{"formula": "Zr2NiPdSn2", "sg": "P-4m2", "xc": "PW91", "energy of mixing from ZrNiSn and ZrPdSn in the F-43m structure [meV/atom]": 9.035}